Computed values

formula & space group & functional & remark & magnetization M [Bohr magnetons per atom] \\
\hline
Na3ErCl6 (sodium erbium chloride) & #165 & DFT-r2SCAN & 4f moments left out & 0.00 \\
ScHfOs2 & Fm-3m & DFT-r2SCAN & - & 0.00 \\
Au-Ga compound AuGa & #62 & DFT-PBEsol & - & 0.00 \\
Pd-Cu-Ag compound Pd2CuAg5 & #123 & DFT-r2SCAN & - & 0.00 \\
Ca2PbZr3N4 & R-3m & DFT-r2SCAN & - & 0.00 \\
B1 Ir2 K1 Si1 & #107 & DFT-r2SCAN & - & 0.00 \\
MgB2H2F6 & R-3 & DFT-r2SCAN & - & 0.00 \\
Hf1 O8 Po1 Si2 & #12 & DFT-r2SCAN & - & 0.00 \\